DFT results

crystal; space group; case; functional; result
Fe₄Pt₃Pd; Cmmm; biaxially strained by +1% in the (010) plane; PET-OMat-S (machine-learned potential); "E(ε) − E(0) 3.279 meV/atom; average in-plane stress (tensile positive) 3.701 GPa"
MnCo₃; Pm3̄m; -; DFT (r2SCAN); "unit cell dimension a 3.608 Å; calculated density 8.195 g cm⁻³; nearest-neighbor distance averaged over all atoms 2.551 Å"
ScVSe₂Te₂; P6̄m2; -; WC; net magnetic moment μ 0.18 μ_B/atom
Ba₂BiTaO₆; C2/m; -; DFT (PBEsol); ΔE relative to R3̄ -0.61 meV/atom
Ga₈P₅Bi₂Sb; R3m; -; PW91; average volume per atom 25.3 A^3/atom
Ga3AlP3As; Cm; +1% biaxial strain in the (001) plane; DFT (PBE); "longest P bond length in the first coordination shell 2.415 Å; out-of-plane strain ε_⊥ for the (001) orientation -0.685 %"
Y₂AlInN₄; R3m; -; MACE-MPA-0+D3(BJ) (machine-learned potential); formation energy per atom -1.10 eV per atom
Ta3V7Si6; P-62m; -; PET-MAD-S 1.6 (machine-learned potential); average volume per atom 13.8 A^3/atom